Simulation summary

In2MnTeO8 (space group Cmmm) by revM11 -> calculated largest energy gap near the Fermi level 7.415 eV, calculated gap between the highest occupied and lowest unoccupied levels 7.415 eV, maximum local spin moment 3.066 μB
intermetallic SrPtIn (space group P2₁3), (001) surface plane, 7.0 Å thick film by HISS -> density of states within about 0.2 eV of the Fermi energy 0.371 states/eV per atom
CaMg5Ga2 (space group Immm), Ge substituting for Ga, 1 in 6 by AM05 (remark: doubtful: it includes the strain energy of another functional's geometry) -> substitution energy -0.3 eV
FeSn, (10-11) film, about 8 Å thick, with In for the outermost Sn by r2SCAN meta-GGA -> magnetic moment per atom 1.3 Bohr magnetons per atom
LuBiO4 (space group P2/c), (001) surface, 10.8 Å film by r2SCAN+SOC -> EA 6.3 eV
RuCo4Si5 (space group P4/mmm), Cu substituting for Co (next to 5 Co, 1 Ru and 8 Si), 1 in 16 by GGA-PBEsol -> substitution energy 1.6 eV
intermetallic TaAu₅ (space group Amm2) by r2SCAN meta-GGA -> density of states within about 0.4 eV of the Fermi energy 0.487 states/eV per atom
intermetallic MnFe (space group R-3m) by PBEsol+DMFT -> largest lasting magnetic moment of any d shell in the paramagnetic regime 0.655 μB, max. d-shell μ_inst 2.131 μB, quasiparticle mass renormalisation 1.841
KRhF₆ (potassium rhodium fluoride) (space group R-3m), (11-20) surface plane, 7.5 Å thick film by r2SCAN meta-GGA -> ionization energy 8.3 eV
Co5Ni4 (space group I4/mmm) by r2SCAN meta-GGA -> density of states within about 0.4 eV of the Fermi energy 0.938 states/eV per atom, spin polarisation of the electronic states near the Fermi level -71.86 %, maximum local spin moment 1.968 μB
Co3Pd3Ni (space group R3m), (11-20) surface, 5.2 Å film by GGA-PBEsol -> surface energy γ 2.1 J/m²
SrMoGeO5 (space group C2/c), neutral H interstitial, 32-atom cell by HSE06 hybrid DFT -> calculated largest energy gap near the Fermi level 0.955 eV, calculated gap between the highest occupied and lowest unoccupied levels 0.955 eV, cell spin magnetic moment 9 μB, maximum local spin moment 1.632 μB
Hf₃Ge₂ (hafnium germanide) (space group P4/mbm), Sb_Ge, 1 in every 12 substituted by optB88-vdW -> density of states within about 0.4 eV of the Fermi energy 0.661 states/eV per atom
RbAgPtF₆ (rubidium silver platinum fluoride) (space group P312), O_F, 5.56% O doping by r2SCAN+D3(BJ)-ATM -> cell spin magnetic moment 1 μB, maximum local spin moment 0.460 μB
intermetallic Pt₆PdNi (space group P4/mmm) by BEEF-vdW -> density of states within about 0.4 eV of the Fermi energy 1.440 states/eV per atom, spin polarisation of the electronic states near the Fermi level -20.18 %, maximum local spin moment 0.786 μB
ordered NaBr₀.₂₅Cl₀.₇₅ (space group Pm-3m) by r2SCAN meta-GGA (remark: doubtful: the differences between the cells may be largely numerical noise or rounding) -> volume per atom 23 Å³/atom
HgBiAs (mercury bismuth arsenide) (space group P3m1), V_Hg⁰, 27-atom cell, chemical potentials of the pure elements by GGA-PBEsol -> defect formation energy 0.3 eV
Ti₃AlC (titanium aluminum carbide) (space group R-3m), In_Al, 1 in every 7 substituted by GGA-PBEsol -> substitution energy 0.0 eV
Zn4P6N12O (space group I-43m), Ga substituting for Zn, 1 in 8 by DFT-LDA -> cell spin magnetic moment 0.998 μB, maximum local spin moment 0.307 μB
CoNi2Sb (space group P4/mmm), Pb substituting for Sb, 1 in 8 by r2SCAN meta-GGA -> density of states within about 0.4 eV of the Fermi energy 0.868 states/eV per atom
PtGaGe (space group F-43m), (110) surface, 4.2 Å film by r2SCAN+SOC -> density of states within about 0.2 eV of the Fermi energy 0.357 states/eV per atom
Cs₂H₄AsPO₈ (space group C2) by SevenNet-l3i5 (machine-learned potential) -> volume per atom 16 Å³/atom
intermetallic Ti₃InAl₂ (space group P4/mmm), Nb_Ti (next to 8 Al and 4 Ti), 1 in every 12 substituted by TM -> density of states within about 0.4 eV of the Fermi energy 0.812 states/eV per atom
Nb₃CN₂ (space group Immm), C_N⁰, 30-atom cell, chemical potentials of the pure elements by r2SCAN meta-GGA -> defect formation energy 0.9 eV